With HSE06, we obtain for Be7PbS5Se3 [P3m1] a theoretical band gap of 0.29 eV.

With r2SCAN, we obtain for AsCd2N3Si2 [C2] (remark: doubtful: it relaxed to a cell whose proportions differ from the given one's by over 8%) a mean electron effective mass of 0.19 m_e.

Calculations on Nb3IrNi2 [P4/mmm] with r2SCAN yield a formation energy of -0.26 eV/atom.

With r2SCAN, we obtain for RhRu7 [Fmm2] a phonon-limited resistivity at 300 K of 8.7 μΩ cm.

Calculations on Na2O3Te [P321] with HSE06 yield a theoretical smallest direct gap of 4.625 eV.

Calculations on Mg3MnSe4 [P-42m] with HSE06 yield a largest spin moment on one atom of 4.492 μB.

Calculations on Sc2RuPt [P4/mmm] (+1% biaxial strain in the (100) plane) with PBEsol yield a lowest optical phonon at the zone centre (negative if imaginary) of 122.6 cm⁻¹.

Calculations on HfSe2 [Pbca] with PBEsol (remark: doubtful) yield a mean electronic relative permittivity of 15.99 and a long-wavelength refractive index (mean over directions) of 3.998. In the lab, HfSe2 (CdI2 type, P-3m1) shows an electronic permittivity of 8.05 (in the basal plane, 298 K, infrared reflectance). In the lab, HfSe2 (P-3m1) shows a refractive index of 2.84 (at 589 nm, only one index listed).

With SevenNet-l3i5 (machine-learned potential), we obtain for Ag2In2STe3 [C2] (under 1.5 GPa) a volume of 31.0 Å³/atom.

With MACE-MPA-0 (machine-learned potential), we obtain for Bi2In3 [P-3m1] (remark: without LO-TO splitting) a highest zone-center phonon frequency of 97 cm-1.

With EAM (force field), we obtain for Ta3W2Mo [P2/m] a bulk modulus of 239 GPa.

With r2SCAN, we obtain for Ta2NbCN2 [Ama2] a formation energy of -1.03 eV/atom.